Calculated properties

formula; symmetry; theory; E_form [eV per atom]
Au6 Ba2 Cu1 Ga1; R3̄m; DFT (r2SCAN); -0.5
Ba1 Ca2 Pt1 Sr1; P4/mmm; DFT (r2SCAN); -0.4
Al2 Mg1 Pt5; I4/mmm; DFT (r2SCAN); -0.9
Ag1 Au3 La2; Imm2; DFT (r2SCAN); -0.7